## hydroxylated monoclinic HfO2(-111), with 2.3 terminal OH and 2.3 bridging OH per nm², surface Hf atom (bonded to 5 O, and to S of the adsorbate; 1.6 Å below the adsorbate-free surface's top heavy atom) beside adsorbed atomic S, coverage 0.76 per nm²
r²SCAN+rVV10 results
remark: a bond of the surface opens
shortest Hf–O bond: 2.01 angstrom
longest Hf–O bond: 2.13 angstrom
substrate–adsorbate bond distance d(Hf–S): 2.59 angstrom